{"formula": "Ca4RhCuZn2", "sg": "P-6m2", "xc": "r2SCAN+rVV10", "PDOS(EF) of calcium 3d orbitals per eV per atom of Ca": 0.52, "PDOS(EF) of rhodium 4d orbitals per eV per atom of Rh": 0.37, "PDOS(EF) of copper 3d orbitals per eV per atom of Cu": 0.073, "PDOS(EF) of zinc 3d orbitals per eV per atom of Zn": 0.010}